First-principles data

crystal  case  theory  remark  result
hydroxylated monoclinic HfO2(-111), with 2.3 terminal OH and 2.3 bridging OH per nm²  reaction O-H* + Ru(tmm)(CO)3 → O-Ru(CO)3(tmm·H)* (Ru(tmm)(CO)3 = tricarbonyl(trimethylenemethane)ruthenium), 1.31 nm² cell  optB88-vdW//r2SCAN+rVV10  r2SCAN+rVV10 missed its lab check on barriers; a lower path may exist; the adsorbed and transition states count from slightly different forms of the surface; the reference surface relaxed to a lower form; the surface rearranged as it relaxed  activation energy from the adsorbed state 1.22 eV
bare TiN(100)  reaction C2H5O* → C2H4O + H* at a full inhibitor layer of ethanol (bound by EtOH → C2H5O* + ½ H2; 6.7 per nm²), 1.78 nm² cell  optB88-vdW//r2SCAN+rVV10  r2SCAN+rVV10 missed its lab check on layers' densities and losses; a structure isn't fully relaxed; an approximate top, which may be no true saddle; the reference surface relaxed to a lower form; the saddle may be that of another motion  energy barrier 2.85 eV
OCH3-terminated α-cristobalite SiO2(101) (4.9 OCH3/nm²)  reaction OMe* + MoOCl4 → MoOCl4(OMe)* (bound by one of its O in the place of that OMe), surface cell area 1.63 nm²  optB88-vdW//r2SCAN+rVV10  r2SCAN+rVV10 missed its lab check on barriers; an unconfirmed saddle  activation energy from the adsorbed state 1.24 eV; E_TS relative to the separated reactants 0.46 eV